First-principles data

Formula	System	Functional	Remark	Result
Mo-substituted SnO2 (P42/mnm, 3.12% of the Sn sublattice, dopant concentration 8.6×10²⁰ cm⁻³)	periodic array of neutral dopants, at the undoped r2SCAN lattice, no spin-orbit coupling	TASK on r2SCAN geometries	not checked against measurements	theoretical mean energy of the second-lowest majority-spin impurity band in the gap (above the valence band edge) 2.52 eV; theoretical bottom of the second-lowest majority-spin impurity band in the gap (above the valence band edge) 2.51 eV; theoretical top of the second-lowest majority-spin impurity band in the gap (above the valence band edge) 2.53 eV; filling of the second-lowest majority-spin impurity band in the gap 100 %; share on Mo of the second-lowest majority-spin impurity band in the gap 72 %; share on Mo's neighbors of the second-lowest majority-spin impurity band in the gap 19 %
3C-SiC (space group F-43m) with 1.56% of the C atoms replaced by In (7.6×10²⁰ cm⁻³)	periodic array of neutral dopants, at the undoped r2SCAN lattice, no spin-orbit coupling	LAK on r2SCAN geometries	not checked against measurements	theoretical mean energy of the second-lowest majority-spin impurity band in the gap (above the valence band edge) 1.56 eV; theoretical bottom of the second-lowest majority-spin impurity band in the gap (above the valence band edge) 1.41 eV; theoretical top of the second-lowest majority-spin impurity band in the gap (above the valence band edge) 1.72 eV; filling of the second-lowest majority-spin impurity band in the gap 100 %; share on In of the second-lowest majority-spin impurity band in the gap 31 %; share on In's neighbors of the second-lowest majority-spin impurity band in the gap 25 %